DFT results

DFT-HSE06 predicts that a (001)-oriented surface of Co₈In (space group I4/mmm, #139) (thickness t = 7.1 Å) (remark: doubtful: the cells may be in different spin or electronic states, so their differences needn't come from the stated change) has a net magnetic moment of 1.62 μB per atom. r2SCAN+SOC gives the (100) surface of LaPd2Sn2 (space group C2/m) (8.4 Å film) a work function of 4.11 eV. DFT-HSE06 gives hafnium at the titanium position in Ti₃Ni₂Au₃ (space group P6̄2m, #189) (1 out of 9) (remark: doubtful: it includes the strain energy of another functional's geometry) a substitution energy of -0.32 eV. DFT-HSE06 predicts that RhNi₄Cu₄ (space group I4/mmm, #139) (remark: doubtful: the run may have ended in a false, metastable or unconverged electronic or spin state) has a net magnetic moment of 0.40 μB per atom. DFT (LDA) gives a neutral Mg vacancy (site 1 of 3) in Mg6VFeO8 (space group P4/mmm) (32-atom cell, from the pure elements) (remark: doubtful: it includes the strain energy of another functional's geometry) a formation energy of 2.89 eV. DFT-PBEsol gives a (010)-oriented surface of Cd₂HgS₂Se (space group Imm2, #44) (thickness t = 4.2 Å) an electron affinity of 3.98 eV. WC predicts that Ta₃NbN₄O₄ (space group Cm, #8) has a calculated band gap of 1.98 eV. DFT (LDA) predicts that a neutral niobium antisite on the zirconium site in ZrNbGe₂Sb₂ (space group P4mm, #99) (24 atoms per supercell) has a density of states within about 0.4 eV of the Fermi level of 0.326 states/eV per atom. DFT-PBEsol predicts that DyRu₂Si₂ (space group Fmmm, #69) has a density of states within about 0.4 eV of the Fermi level of 1.338 states/eV per atom, a spin polarisation near the Fermi level of -61.56 % and a largest spin moment on one atom of 4.676 μB. As measured, DyRu2Si2 (I4/mmm) has an ordered moment of 9.33 μB (for Dy). DFT-HSE06 gives GaAlAsSb (space group Pmm2, #25) a formation energy of -0.39 eV per atom. DFT-r2SCAN predicts that Zr₂PdSi₂ (space group Immm, #71) has a lattice constant a of 3.809 Å, a lattice constant b of 5.405 Å, a lattice constant c of 8.249 Å, a density of 6.747 g/cm³, a mean distance to the nearest neighbour of 2.557 Å and a shortest distance between two atoms of 2.372 Å. DFT-r2SCAN predicts that Pb substituting for Ta (next to 13 Mn and 3 Ta) in TaMn3 (space group P3m1) (1 in 9) (remark: not the ground state; doubtful: it includes the strain energy of another functional's geometry) has a substitution energy of 2.64 eV. DFT-PBEsol gives a neutral tin antisite on the indium site (site 4 of 5) in MgIn₁₂Sn₃ (space group P4/mmm, #123) (32-atom cell, μi = μi(pure element)) a formation energy of -0.03 eV. WC gives a (110) thin film of Mn₂Fe₃Co₂ (~11 Å thick, indexed on the ordered crystal's axes, outermost Co replaced by Pt) (remark: doubtful) a work function of 4.81 eV. DFT-PBEsol gives La₃ScAl₄O₁₂ (space group Im3̄m, #229) (remark: doubtful) a hole mass (harmonic mean over directions) of 0.821 m_e. MS-B86bl gives Nb₂W₃Si₃C₈ (space group P3m1, #156) a density of states within about 0.4 eV of the Fermi level of 0.438 states/eV per atom. DFT-PBEsol gives Zr2WCr3 (space group R-3m) a volume of 15.5 Å³ per atom. DFT (LDA) predicts that a (112̄0)-oriented surface of YInSnBr₆ (space group P312, #149) (thickness t = 11.1 Å) has an electron affinity of 3.41 eV. DFT-PBEsol predicts that a (112̄0)-oriented surface of HfTi₂SiC₄ (space group P3m1, #156) (thickness t = 6.7 Å) has an ionization potential of 3.99 eV. PET-OMat-S (machine-learned potential) gives Cd₃HgSeS₃ (space group Amm2, #38) a volume of 27.3 Å³ per atom. DFT (LDA) gives a neutral selenium monovacancy (site 3 of 3) in Ga₂Se₃ (space group C2/m, #12) (30-site supercell, μ_Ga at the Ga-rich limit) (remark: doubtful: it includes the strain energy of another functional's geometry) a formation energy of 0.58 eV. DFT-r2SCAN predicts that a neutral scandium monovacancy (site 1 of 5) in ordered Sc₀.₈₇₅Al₀.₁₂₅N (space group P2/m, #10) (32 atoms per supercell) has a mean outward shift of the defect site's first shell of neighbours of 0.133 Å and a largest shift of a host atom of 0.167 Å. optB88-vdW predicts that a neutral S interstitial in Rb2Zn2OS2 (space group C2/m) (28-atom cell) has a calculated widest gap near the Fermi level of 1.578 eV and a calculated gap between filled and empty levels of 1.578 eV. DFT-PBEsol gives Ag4Cu (space group P4/mmm) a density of states within about 0.2 eV of the Fermi level of 0.271 states/eV per atom.